Simulation summary

compound, space group, theory, heat of formation [eV/atom]
Cl5KPbTl2, "Cmc21, #36", r2SCAN+rVV10, -1.5
Cu9Pd2Rh, "P4/mmm, #123", r2SCAN, 0.0
AgAuZn2, "Cm, #8", r2SCAN, -0.1
Li2O6PdTe, "R3, #146", r2SCAN, -1.3